{"compound": "KAuI2Br2", "space_group": "P21/c", "method": "r2SCAN+rVV10", "mean Bader basin volume (K) [Å³]": 23.5, "mean Bader basin volume (Au) [Å³]": 23.0, "mean Bader basin volume (I) [Å³]": 43.8, "mean Bader basin volume (Br) [Å³]": 36.6}
{"compound": "RbHgMnCl5", "space_group": "C2/c", "method": "r2SCAN+U+rVV10", "sizes of spin moments (with spin-orbit coupling, Mn) [μB]": 4.32}